Relaxed structures from a DFT study of C on O's site next to Ti on Hf's site in HfZrO4 (Pc); polar orthorhombic phase, Hf and Zr in alternate (001) planes, on the O site with 2 Hf and 1 Zr at a mean 2.11 Å

They can include metastable forms, forms that only their symmetry keeps from distorting, and reference structures, such as a clean host or a free molecule. Many lattices were held, and may come from another functional. Learned potentials proposed many of the starting structures, and made any amorphous part.

A supercell with the defect (1 C, 23 Hf, 95 O, 1 Ti and 24 Zr atoms, charge -1, net moment 1 μB), relaxed in HSE06:
144
Lattice="-5.2731 -10.1022 5.0861 -5.25 5.0511 -10.1482 5.2808 -5.0511 -10.1641" pbc="T T T"
Zr -0.157 -1.193 -17.728
O -1.396 -4.841 -16.492
O -1.414 0.158 -16.453
C -3.285 -2.713 -15.884
O -0.675 -2.16 -15.889
Hf -2.441 -6.212 -15.237
Hf 0.194 -3.862 -15.227
Ti -2.388 -1.201 -15.173
O -3.821 -5.247 -13.961
O -1.186 -4.863 -13.974
O -3.771 -0.204 -13.999
O -1.129 0.238 -13.903
O -4.548 -7.925 -13.415
O -1.913 -7.23 -13.439
O 0.718 -2.875 -13.422
O -1.921 -2.129 -13.399
O -4.616 -2.938 -13.305
Zr -2.777 -8.911 -12.682
Zr -5.41 -6.24 -12.669
Zr -0.149 -6.23 -12.694
Zr 2.489 -3.868 -12.693
Zr -2.781 -3.838 -12.71
Zr -0.14 -1.174 -12.689
Zr -2.754 1.156 -12.707
O -4.031 -10.278 -11.405
O -1.399 -9.922 -11.413
O -4.028 -5.236 -11.403
O 1.231 -5.234 -11.423
O -1.405 -4.864 -11.421
O 3.87 -4.872 -11.416
O -4.027 -0.18 -11.418
O -1.399 0.185 -11.385
O -3.34 -7.903 -10.872
O -5.974 -7.253 -10.86
O -0.714 -7.25 -10.891
O -3.33 -2.855 -10.859
O 1.925 -2.857 -10.886
O -5.974 -2.189 -10.852
O -0.703 -2.197 -10.868
O -3.335 2.194 -10.864
Hf 0.19 -8.93 -10.166
Hf -2.439 -6.224 -10.151
Hf 2.835 -6.232 -10.163
Hf -5.065 -3.87 -10.152
Hf 0.195 -3.877 -10.152
Hf -2.441 -11.275 -10.147
Hf -5.085 -8.937 -10.133
Hf -2.432 -1.181 -10.142
Hf -5.065 1.182 -10.145
O -3.808 -10.279 -8.883
O -1.185 -9.921 -8.891
O -3.812 -5.222 -8.885
O 1.46 -5.237 -8.903
O -6.443 -4.864 -8.877
O -1.175 -4.875 -8.888
O 4.084 -4.877 -8.88
O -3.808 -0.174 -8.889
O -6.431 0.156 -8.898
O -1.177 0.176 -8.876
O -1.92 -12.286 -8.355
O 0.714 -7.913 -8.387
O 3.388 -7.259 -8.427
O 0.717 -2.867 -8.366
O -4.536 -7.904 -8.346
O -7.187 -7.219 -8.33
O -1.915 -7.231 -8.35
O -4.554 -2.864 -8.345
O -7.196 -2.175 -8.33
O -1.919 -2.18 -8.342
O -4.552 2.18 -8.33
Zr -0.149 -11.286 -7.609
Zr -2.775 -8.911 -7.606
Zr 2.473 -8.892 -7.638
Zr -5.413 -6.237 -7.601
Zr -0.126 -6.237 -7.597
Zr -8.046 -3.863 -7.592
Zr -2.778 -3.868 -7.604
Zr 2.487 -3.895 -7.585
Zr -5.412 -1.18 -7.605
Zr -0.138 -1.195 -7.605
Zr -2.78 1.184 -7.606
O 1.172 -5.163 -6.371
O -4.043 -10.278 -6.324
O 1.222 -10.299 -6.338
O -1.414 -9.934 -6.331
O -9.308 -5.234 -6.318
O -4.05 -5.225 -6.329
O -6.678 -4.866 -6.32
O -1.431 -4.88 -6.331
O -4.042 -0.175 -6.332
O -1.408 0.183 -6.326
O -0.72 -12.306 -5.792
O -3.347 -7.904 -5.792
O -0.708 -7.258 -5.794
O -5.976 -7.244 -5.782
O -8.616 -2.856 -5.779
O -3.357 -2.848 -5.796
O 1.914 -2.83 -5.799
O -5.988 -2.187 -5.794
O -0.72 -2.203 -5.8
O -3.346 2.2 -5.793
Hf 0.184 -13.982 -5.063
Hf -2.45 -11.29 -5.056
Hf -5.082 -8.929 -5.061
Hf 0.179 -8.942 -5.054
Hf -7.718 -6.232 -5.059
Hf -2.449 -6.228 -5.067
Hf -5.087 -3.866 -5.065
Hf 0.198 -3.884 -5.072
Hf -2.447 -1.176 -5.072
O -3.829 -10.28 -3.803
O -1.218 -9.943 -3.79
O -9.089 -5.231 -3.795
O -3.823 -5.223 -3.814
O -6.455 -4.872 -3.801
O -1.181 -4.881 -3.815
O -3.828 -0.178 -3.812
O -1.191 0.174 -3.809
O -1.93 -12.297 -3.262
O -4.559 -7.92 -3.263
O -7.191 -7.231 -3.261
O -1.939 -7.227 -3.268
O -4.56 -2.866 -3.271
O 0.719 -2.884 -3.27
O -1.923 -2.183 -3.281
Zr -2.785 -8.918 -2.523
Zr -5.421 -6.237 -2.528
Zr -0.141 -6.243 -2.534
Zr -2.78 -3.867 -2.533
Zr -0.145 -1.194 -2.537
O -4.045 -5.231 -1.263
O -1.412 -4.869 -1.262
O -4.05 -10.275 -1.248
O -1.414 -9.919 -1.243
O -3.356 -7.905 -0.707
O -5.987 -7.247 -0.713
O -3.357 -2.855 -0.732
O -0.718 -2.206 -0.75
Hf -2.451 -11.277 0.019
Hf -5.089 -8.922 0.017
Hf -2.45 -6.224 0.01
O -3.832 -10.28 1.274
O -3.851 -5.24 1.256
O -4.574 -7.927 1.818
